Compound & System & Functional & Remark & Free-surface segregation energy of a solute from a substitutional site in bulk Ir to the Ir fracture surface (negative if bound) [eV] \\
\hline
Ru at the Ir(111)/TiN(111) coincidence interface with N-terminated TiN & one solute atom per 1.02 nm², with TiN strained 0.8% and 0.8% to fit a 16:13 surface-cell match at 13.9° rotation & r²SCAN & not checked against measurements; an idealized interface, with no sites tried inside the TiN & -1.18 \\